According to r2SCAN meta-GGA, YSc$_2$S$_3$(11$\bar{2}$0) surface (space group P$\bar{3}$m1, trigonal) (slab thickness = 7.4 Å) has an average nearest-neighbour interatomic distance of 2.564 Å, a slab thickness d between the centres of the outermost atoms of 5.839 Å and a shortest nearest-neighbor distance of 2.451 Å. At the r2SCAN meta-GGA level, CaLa$_2$Te$_3$(10$\bar{1}$0) surface (space group P$\bar{3}$m1, trigonal) (slab thickness = 7.8 Å) shows an average nearest-neighbour interatomic distance of 3.080 Å, a slab thickness d between the centres of the outermost atoms of 6.538 Å and a shortest nearest-neighbor distance of 3.034 Å.